Calculated properties

formula; system; theory; remark; result
non-passivated silicon(111)-(2×2) bearing adatoms and rest atoms; etch step SF4(g) → F (on 1 Si) + SF3 (on 1 Si) (SF4 breaking its S-F bond), periodic surface cell, 1.54 nm² in area; r²SCAN+rVV10; -; "zero-point correction to the activation barrier (from the adsorbed state) -0.01 eV; zero-point correction to the transition-state energy (relative to the separated reactants) -0.01 eV; zero-point correction to the adsorption energy before reaction 0 eV; zero-point correction to the reaction energy (from the separated reactants to the product) 0.02 eV"
otherwise H-terminated GaN(0001) slab with its in-plane lattice constants strained by −1.5%; "reaction NH3(g) + CH3* → NH2* + CH4(g) (exchange with a surface group; the molecule's H atom bonds to the surface group's C atom, and the rest of the molecule stays on the surface) at a surface Ga atom, fractional H surface coverage 0.75, Ga-H at a neighbouring site, slab supercell with 1.02 nm² surface area per side"; r²SCAN+rVV10; -; "zero-point correction to the activation barrier (from the adsorbed state) -0.17 eV; zero-point correction to the transition-state energy (relative to the separated reactants) -0.02 eV; zero-point correction to the adsorption energy before reaction 0.15 eV; zero-point correction to the reaction energy (from the separated reactants to the separated products) 0.04 eV"
H-terminated Ge(110) (one H per surface Ge atom); etch step (*Ge)(*GeH)2GeI + HI(g) → (*GeH)2GeI2 + *GeH (HI breaking the Ge-Ge back bond), simulation box with 1.36 nm² in-plane area; r²SCAN+rVV10; other bonds change too; "zero-point correction to the activation barrier (from the adsorbed state) -0.03 eV; zero-point correction to the transition-state energy (relative to the separated reactants) -0.02 eV; zero-point correction to the reaction energy (from the separated reactants to the product) 0.06 eV"
Si0.5Ge0.5(100)-(2×1), with one Cl on each dimer atom; "etch step (*Ge)2SiCl2 + Cl(g) → (*Ge)SiCl3 + *Ge• (Cl• breaking the Si-Ge back bond, from the Si side; once the site has reacted with 1 Cl2), at a site where one Si atom starts bonded to Cl at 2.03, Cl at 2.09, Ge at 2.37, Ge at 2.43 Å, 1.22 nm² cell"; r²SCAN+rVV10; "includes the strain of a crowded layer; one random arrangement of the alloy; the saddle covers only a later part of the step; the saddle may be that of another motion"; zero-point correction to the activation barrier (from the adsorbed state) 0.00 eV
β-Si3N4(0001) terminated with 6.0 NH2 and 6.0 NH groups per nm²; reaction N-H* + Ta(NtBu)(NMe2)3 → N-Ta(NtBu)(NMe2)2* + HNMe2 (first ligand exchange), simulation box cross-sectional area: 1.50 nm2; r²SCAN+rVV10; -; "zero-point correction to the activation barrier (from the adsorbed state) -0.12 eV; zero-point correction to the transition-state energy (relative to the separated reactants) -0.11 eV; zero-point correction to the adsorption energy before reaction 0.01 eV; zero-point correction to the reaction energy (from the separated reactants to the separated products) 0.03 eV"
clean GaAs(001)(2×4)-β2; "reaction CCl4(g) → CCl3* + Cl* (dissociative adsorption; CCl3 goes to the As atom and Cl to the Ga atom) at a threefold atom at the trench's edge and the dimer atom that it bears (bare Ga and bare As), slab model with a 2.55 nm² lateral cell"; r²SCAN+rVV10; "a carrier lies partly on the slab's underside; a structure isn't fully relaxed; its electronic state is in doubt"; "zero-point correction to the activation barrier (from the adsorbed state) -0.01 eV; zero-point correction to the transition-state energy (relative to the separated reactants) 0.00 eV"